Bi6MoO9Cl6 (C2/m, no. 12), gap: HSE06, wavelength: 589, thickness: 500 / r²SCAN with spin-orbit coupling, by independent particles and with the shift to HSE06's gap, where absorption reaches 1 per μm (remark: by direct transitions alone, 0.49 eV above the indirect gap) / photon energy at which absorption reaches 1 per μm with spin-orbit coupling: 3.63 eV
Pb3O2(OH)2 (P-421c, no. 114), gap: HSE06, wavelength: 589, thickness: 500 / r²SCAN with spin-orbit coupling, by independent particles and with the shift to HSE06's gap, where absorption reaches 1 per μm (remark: by direct transitions alone, 0.18 eV above the indirect gap) / photon energy at which absorption reaches 1 per μm with spin-orbit coupling: 3.66 eV